First-principles data

With HSE06-D3(BJ)//r2SCAN+rVV10, we obtain for a full inhibitor layer of FC6H4NH2 (bound by FC6H4NH2 + OH* → C6H5NF* + H2O) on amorphous Al2O3 with 7.2 OH per nm² (1.11 nm² cell, 3.6 molecules per nm²) (remark: r2SCAN+rVV10 missed its lab check on layers' densities and losses; one patch of a glass that a learned potential made; the full layer is unfavourable at 200 °C and 100 Pa; the slab has a lower form) a reaction energy per molecule, averaged over the layer of -0.01 eV and a reaction energy for refilling the vacancy left by the most weakly bound molecule of 0.15 eV.
With rev-vdW-DF2//r2SCAN+rVV10, we obtain for a full inhibitor layer of 2,2,6,6-tetramethyl-3,5-heptanedione (enol) (bound by Hthd → C11H19O2* + ½ H2) on clean Ru(0001) surface (grafting density 1.9 molecules/nm², 1.57 nm² simulation cell) (remark: r2SCAN+rVV10 missed its lab check on layers' densities and losses) a reaction energy per molecule, averaged over the layer of -1.15 eV and a reaction energy for refilling the vacancy left by the most weakly bound molecule of -0.53 eV.
With ωB97M-V//r2SCAN+rVV10, we obtain for a full inhibitor layer of pyridine (bound by pyridine → pyridine*) on amorphous SiO2 with 4.1 OH/nm² (grafting density 2.1 molecules/nm², 1.45 nm² simulation cell) (remark: r2SCAN+rVV10 missed its lab check on layers' densities and losses; one more molecule would fit; one patch of a glass that a learned potential made; the slab has a lower form; this layer may not form) a reaction energy per molecule, averaged over the layer of -0.92 eV and a reaction energy for refilling the vacancy left by the most weakly bound molecule of -0.78 eV.
With ωB97M-V//r2SCAN+rVV10, we obtain for a full inhibitor layer of bis(dimethylamino)dimethylsilane (bound by SiMe2(NMe2)2 + H* → SiC4H12N* + C2H7N) on amorphous HfO2 with 6.7 OH/nm² (grafting density 1.7 molecules/nm², 1.19 nm² simulation cell) (remark: r2SCAN+rVV10 missed its lab check on layers' densities and losses; one patch of a glass that a learned potential made; sensitive to the site; the full layer is bonded otherwise than a lone molecule) a reaction energy per molecule, averaged over the layer of -1.33 eV and a reaction energy for refilling the vacancy left by the most weakly bound molecule of -1.30 eV.
Calculations on a full inhibitor layer of 1,3-diisopropylimidazol-2-ylidene (bound by IiPr → IiPr*) on clean Cu(111) surface (grafting density 1.3 molecules/nm², 1.48 nm² simulation cell) with RPBE//r2SCAN+rVV10 (remark: r2SCAN+rVV10 missed its lab check on layers' densities and losses) yield a reaction energy per molecule, averaged over the layer of -0.12 eV and a reaction energy for refilling the vacancy left by the most weakly bound molecule of 0.10 eV.
Calculations on a full inhibitor layer of butanoic acid (bound by nPrCOOH → C4H7O* + O* + ½ H2) on clean W(110) surface (grafting density 4.0 molecules/nm², 1.48 nm² simulation cell) with r2SCAN+rVV10 (remark: this method missed its lab check on layers' densities and losses; the first product reacted further) yield a reaction energy per molecule, averaged over the layer of -3.74 eV and a reaction energy for refilling the vacancy left by the most weakly bound molecule of -2.87 eV.
Calculations on a full inhibitor layer of pyrrole (bound by pyrrole → C4H4N* + H*, opening a bond of the surface) on amorphous Si3N4 with 4.3 NH2 and 4.3 NH per nm² (1.16 nm² cell, 1.7 molecules per nm²) with optB88-vdW//r2SCAN+rVV10 (remark: r2SCAN+rVV10 missed its lab check on layers' densities and losses; one more molecule would fit; one patch of a glass that a learned potential made; sensitive to the site; the slab has a lower form; this layer may not form) yield a reaction energy per molecule, averaged over the layer of -1.60 eV and a reaction energy for refilling the vacancy left by the most weakly bound molecule of -1.15 eV.
Calculations on a full inhibitor layer of acetic acid (bound by AcOH + OH* → C2H3O2* + H2O) on amorphous MoO3 slab with a surface OH density of 4.1 per nm², modeling the native oxide on molybdenum (grafting density 4.1 molecules/nm², 1.46 nm² simulation cell) with r2SCAN+rVV10 (remark: this method missed its lab check on layers' densities and losses; one patch of a glass that a learned potential made; the full layer is unfavourable at 200 °C and 100 Pa) yield a reaction energy per molecule, averaged over the layer of 0.13 eV and a reaction energy for refilling the vacancy left by the most weakly bound molecule of 0.46 eV.
Calculations on a full inhibitor layer of butanal (bound by butanal → C4H7O* + ½ H2) on clean Mo(110) surface (grafting density 5.9 molecules/nm², 1.54 nm² simulation cell) with optB88-vdW//r2SCAN+rVV10 (remark: r2SCAN+rVV10 missed its lab check on layers' densities and losses) yield a reaction energy per molecule, averaged over the layer of -1.51 eV and a reaction energy for refilling the vacancy left by the most weakly bound molecule of -0.64 eV.
Calculations on a full inhibitor layer of aniline (bound by aniline → C6H6N* + H*, opening a bond of the surface) on dimerized Si(100)-(2×1) surface saturated with one H atom per dimer atom (grafting density 3.4 molecules/nm², 1.18 nm² simulation cell) with ωB97M-V//r2SCAN+rVV10 (remark: r2SCAN+rVV10 missed its lab check on layers' densities and losses; this layer may not form) yield a reaction energy per molecule, averaged over the layer of -0.83 eV and a reaction energy for refilling the vacancy left by the most weakly bound molecule of -0.74 eV.
With r2SCAN+rVV10, we obtain for a full inhibitor layer of acetic acid (bound by AcOH + OH* → C2H3O2* + H2O) on non-crystalline RuO2 skin on Ru(0001) carrying 3.8 OH groups per nm² (native oxide of ruthenium, modelled) (grafting density 3.8 molecules/nm², 1.57 nm² simulation cell) (remark: this method missed its lab check on layers' densities and losses; one patch of a glass that a learned potential made; sensitive to the site) a reaction energy per molecule, averaged over the layer of -0.50 eV and a reaction energy for refilling the vacancy left by the most weakly bound molecule of -0.27 eV.
With r2SCAN+rVV10, we obtain for a full inhibitor layer of trimethoxy(propyl)silane (bound by Si(nPr)(OMe)3 → SiC5H13O2* + CH3O*) on bare TiN(100) surface (grafting density 1.7 molecules/nm², 1.78 nm² simulation cell) (remark: this method missed its lab check on layers' densities and losses; its electronic state is in doubt) a reaction energy per molecule, averaged over the layer of -1.92 eV and a reaction energy for refilling the vacancy left by the most weakly bound molecule of -1.81 eV.